Simulation summary

formula & space group & case & functional & remark & result \\
\hline
aluminum nitride (AlN) & #186 & wurtzite, equibiaxial tensile strain in the (10-10) plane, out-of-plane stress relaxed & r²SCAN & - & mean in-plane true stress (at 0.8% biaxial strain) 3.41 GPa; mean in-plane true stress (at 2% biaxial strain) 8.29 GPa; mean in-plane true stress (at 4% biaxial strain) 15.8 GPa; mean in-plane true stress (at 6% biaxial strain) 22.5 GPa; mean in-plane true stress (at 8% biaxial strain) 28.1 GPa; mean in-plane true stress (at 10% biaxial strain) 32.9 GPa \\
gallium(III) arsenide (GaAs) & #216 & (100) equi-biaxial tensile straining with free Poisson relaxation perpendicular to the plane & RPBE & - & mean in-plane true stress (at 0.8% biaxial strain) 0.79 GPa; mean in-plane true stress (at 2% biaxial strain) 1.86 GPa; mean in-plane true stress (at 4% biaxial strain) 3.46 GPa; mean in-plane true stress (at 6% biaxial strain) 4.82 GPa; mean in-plane true stress (at 8% biaxial strain) 5.96 GPa; mean in-plane true stress (at 10% biaxial strain) 6.91 GPa \\
silicon dioxide (SiO2) & #152 & α-quartz phase, (0001) biaxial tension with equal in-plane strains, zero out-of-plane normal stress & RPBE & past the peak, where the crystal may have given way; past the first instability in r2SCAN & mean in-plane true stress (at 35% biaxial strain) 42.4 GPa \\